First-principles data

zirconium nickel silicide ZrNiSi (Imm2) / rev-vdW-DF2 / electronic density of states near the Fermi level (within about 0.4 eV): 0.589 states/eV per atom
TaRu2Pt intermetallic (P4/mmm), neutral antisite Ta on the Ru sublattice, 32 atoms/cell / DFT-r2SCAN / electronic density of states near the Fermi level (within about 0.4 eV): 0.683 states/eV per atom
CaLaPdCu intermetallic (Pm) / r2SCAN+SOC / electronic density of states near the Fermi level (within about 0.4 eV): 0.645 states/eV per atom
Ta3Sn intermetallic (P4/mmm), Pb on the Sn site, substituted fraction x = 1/8 / DFT-r2SCAN / electronic density of states near the Fermi level (within about 0.4 eV): 0.655 states/eV per atom
zirconium osmium arsenide ZrOsAs (P31m) / BLYP / electronic density of states near the Fermi level (within about 0.4 eV): 0.494 states/eV per atom
Au5In intermetallic (P2/m), neutral Au vacancy (site 2 of 3), 36 atoms/cell / BEEF-vdW / electronic density of states near the Fermi level (within about 0.4 eV): 0.304 states/eV per atom
PdCu6Zn (P-6m2), Pt substituting for Pd, 1 in 6 / r2SCAN+rVV10 / electronic density of states near the Fermi level (within about 0.4 eV): 0.316 states/eV per atom
Sr2Rh4Sn3Bi intermetallic (P-4m2) / optB88-vdW / electronic density of states near the Fermi level (within about 0.4 eV): 0.609 states/eV per atom
Ba2RhPdGa intermetallic (P4/nmm) / DFT-HSE06 / electronic density of states near the Fermi level (within about 0.4 eV): 0.356 states/eV per atom
magnesium vanadium oxide MgV2O4 (P3m1), Sn on the vanadium site (site 6 of 6), substituted fraction x = 1/12 / vdW-DF-cx / electronic density of states near the Fermi level (within about 0.4 eV): 0.550 states/eV per atom / spin polarisation near the Fermi level: 84.23 % / M_tot per cell: 20.8 Bohr magnetons / largest atomic spin magnetic moment: 1.766 Bohr magnetons
SnGe7 (R3), As substituting for Ge (site 1 of 3), 1 in 28 / DFT (LDA) / electronic density of states near the Fermi level (within about 0.4 eV): 0.256 states/eV per atom
BaPd2P4 (I4/mmm), S substituting for P, 1 in 16 / HISS+SOC / electronic density of states near the Fermi level (within about 0.4 eV): 0.159 states/eV per atom
TiIrGe (P63/mmc), Ta substituting for Ti, 1 in 12 / SG4 / electronic density of states near the Fermi level (within about 0.4 eV): 0.628 states/eV per atom
MnFe5CoNi intermetallic (Immm), neutral Ni vacancy, 32 atoms/cell / DFT-PBEsol / electronic density of states near the Fermi level (within about 0.4 eV): 1.149 states/eV per atom / spin polarisation near the Fermi level: 5.58 % / M_tot per cell: 63.62 Bohr magnetons / largest atomic spin magnetic moment: 2.510 Bohr magnetons
AgAl2Te4 (P-42m), neutral Ag vacancy, 28-atom cell / DFT-PBEsol / electronic density of states near the Fermi level (within about 0.4 eV): 0.216 states/eV per atom
Y2Pt4Ge3Si (P-4m2), neutral Ge vacancy (4-fold site), 30-atom cell / DFT-HSE06 / electronic density of states near the Fermi level (within about 0.4 eV): 0.387 states/eV per atom
K2NiF4-type distrontium ruthenate, Rh on the Ru site, substituted fraction x = 1/5 / HISS / electronic density of states near the Fermi level (within about 0.4 eV): 0.082 states/eV per atom / spin polarisation near the Fermi level: -99.94 % / M_tot per cell: 9 Bohr magnetons / largest atomic spin magnetic moment: 1.414 Bohr magnetons
Mg4La2NiAu (Amm2) / r2SCAN+SOC / electronic density of states near the Fermi level (within about 0.4 eV): 0.578 states/eV per atom
Pt7Ag6 intermetallic (R-3m) / v2-sregTM / electronic density of states near the Fermi level (within about 0.4 eV): 0.513 states/eV per atom
HfGaAl2 intermetallic (I4/mmm), Si on the Al site, substituted fraction x = 1/18 / r2SCAN+SOC / electronic density of states near the Fermi level (within about 0.4 eV): 0.259 states/eV per atom
La3RhAg2In3 intermetallic (P31m), neutral Ag vacancy, 27 atoms/cell / DFT-HSE06 / electronic density of states near the Fermi level (within about 0.4 eV): 0.752 states/eV per atom
CdLaPd intermetallic (P-62m) / OFR2 / electronic density of states near the Fermi level (within about 0.4 eV): 0.686 states/eV per atom
Sr5In3 intermetallic (Fmmm) / HISS / electronic density of states near the Fermi level (within about 0.4 eV): 0.742 states/eV per atom
V2MoFe intermetallic (P4/mmm), neutral Mo vacancy, 32 atoms/cell / DFT-PBEsol (remark: doubtful: the average over energy may be far from the value at the Fermi level itself, and can even change the other way) / electronic density of states near the Fermi level (within about 0.4 eV): 0.899 states/eV per atom